Computed values

Crystal; Symmetry; System; Method; Arsenic-75 quadrupolar coupling constant C_Q [MHz]; η_Q; net spin within the atom's Voronoi cell [electrons]; Spin-up minus spin-down s occupation in the atom's PAW sphere [electrons]; p-projected spin magnetization within the atom's PAW sphere [electrons]; d-orbital spin population in the atom's PAW sphere [electrons]
zinc-blende GaAs; F-43m; Zr on Ga's site, charge 0, spin 1/2, about D2 symmetry, nucleus: As with 3 Ga at 2.44 to 2.45 Å and 1 Zr at 2.61 Å, 2.61 Å from the atom with the most spin, mean of 4 alike; DFT-HSE06; -109; 0.02; 0.017; -0.002; -0.014; 0.005